1. Sn2TeI2 (R-3m): an independent-particle absorption spectrum (r2SCAN+rVV10, shifted to HSE06's gap) maximum theoretical power conversion efficiency (PCE) of a solar absorber layer 100 nm thick 18.3 %, 589 nm birefringence 0.232, refractive index n (λ = 589 nm) 4.73, computed optical absorption edge minus bandgap 0.39 eV
2. SnCsI3 (P4/mbm): an independent-particle absorption spectrum (r2SCAN+rVV10, shifted to HSE06's gap) maximum theoretical power conversion efficiency (PCE) of a solar absorber layer 100 nm thick 14.7 %, 589 nm birefringence 0.082, refractive index n (λ = 589 nm) 3.07, computed optical absorption edge minus bandgap 0.15 eV